DFT-PBEsol run on MgCl2 [P42/mnm] finished: ε(0) = 8
mBJ run on Pb₂HfTiO₆ [P4mm] finished: hole effective mass (harmonic mean over directions) = 0.594 m₀
DFT-PBEsol run on AgGaSeS [I2₁2₁2₁], (001) biaxial strain, ε = -2% finished: average volume per atom = 22 Å3/atom
revTPSS run on BaAl₂ZrO₆ [I-42m] finished: hole effective mass (harmonic mean over directions) = 0.953 m₀
PW91 run on MnCo₃PbGa₃ [R3], ε_biax = +2% in the (0001) plane, all other strains zero (remark: doubtful) finished: N(E) within ~0.2 eV of EF = 0.460 states/eV per atom, spin polarization near the Fermi level = -16.98 %
WC run on Mo₂SeTe₃, ultrathin sheet, uniaxial strain of -1% parallel to the shortest primitive vector (remark: doubtful) finished: E_vac − E_VBM = 5.1 eV
DFT-PBE run on Zr₂TaNbN₄ [P-6m2], (11-20) biaxial strain, ε = +1.5% finished: strain perpendicular to the (11-20) plane = -0.887 %
DFT-HSE06 run on PtSnSe [P2₁3] finished: calculated smallest direct gap = 1.032 eV
DFT-PBEsol run on Li₃Ag₃SbAs [P3m1] finished: N(E) within ~0.2 eV of EF = 0.087 states/eV per atom
DFT-PBE run on AlGaN₂ [P3m1], under uniaxial strain of -1.5% in the [1-100] direction (remark: without LO-TO splitting) finished: highest phonon wavenumber at q = 0 (without LO–TO splitting) = 688 cm-1
DFT-r2SCAN run on SrCo₂P₂ [I4/mmm] finished: magnetic moment = 0.2 μ_B/atom
DFT-PBEsol run on ScAl3O6 [P-3m1], -2% biaxial strain in the (0001) plane finished: average volume per atom = 9 Å3/atom
DFT-HSE06 run on MnBiSbTe₄, ultrathin sheet finished: magnetic moment = 0.7 μ_B/atom
DFT-PBE run on NbWSe₄ [P-6m2], ε = -4.5% along [1-100], all other strain components zero finished: N(E) within ~0.2 eV of EF = 0.466 states/eV per atom
DFT-PBE run on PbSi₉ [R3m] finished: average volume per atom = 22 Å3/atom
DFT-PBEsol run on LiLaBi₂ [P4/nmm], under uniaxial strain of -1.5% in the [110] direction finished: uniaxial normal stress (compression negative) = -0.973 GPa
AM05 run on Sn₃Sb [Pmmm] (remark: doubtful) finished: ⟨vF⟩ = 9.281 10⁵ m/s
DFT-PBE run on MgZnO2 [Pmn21], -0.8% biaxial strain in the (001) plane finished: ε(0) = 8
PW91 run on NbNi₉Ga₂ [P4/mmm] (remark: doubtful: the average over energy may be far from the value at the Fermi level itself, and can even change the other way) finished: N(E) within ~0.4 eV of EF = 0.541 states/eV per atom
DFT-PBEsol run on Hg₅S₃Se₂ [Cm] finished: ρ = 7.822 g/cm3, avg. NN distance rNN = 2.564 Å, a = 14.03 Å, unit-cell edge length b = 4.227 Å, lattice parameter c = 10.35 Å, angle β between the conventional lattice vectors a and c = 119.6 deg
PBE+SOC run on NiSe, sheet, +2% biaxial strain in its plane finished: work function = 4.5 eV
DFT-PBEsol run on BaNi₂GeAs [C2/m], C2/m ordered phase, 44% dissimilar pairs finished: average volume per atom = 20 Å3/atom
DFT-PBE run on dicobalt germanide [P6₃/mmc], at a pressure of 15 GPa finished: N(E) within ~0.2 eV of EF = 0.919 states/eV per atom
DFT-PBE run on cadmium sulfide [P6₃mc], at a pressure of 1.5 GPa (remark: doubtful) finished: ε(0) = 10; vs experiment: CdS (wurtzite, P63mc) at ambient pressure: static permittivity 9.12 (one of two values listed)